the (0 1 0) Ga₂InP₃ surface (Imm2) (11.8 Å film) was studied in HSE06@PBE, where its calculated smallest valence-to-conduction band gap at the same k-point equals 2.202 eV.